Calculated properties

DFT (PBEsol) predicts that Cd2Ge2AsP2Sb (space group C2) (remark: doubtful: the gap is so narrow that the bands may be crossed or inverted) has a theoretical E_g^dir of 0.076 eV.

DFT (r2SCAN) gives AgBr₅Sr₂ (space group #15) a theoretical E_g^dir of 2.842 eV.

HISS gives Cu2O (space group Pn-3m) a theoretical E_g^dir of 2.795 eV. In the lab, it shows a band gap of 2.1 eV (298 K).

B1WC gives AgCu₂O₄Sb (space group #121) (remark: doubtful) a theoretical E_g^dir of 0.745 eV.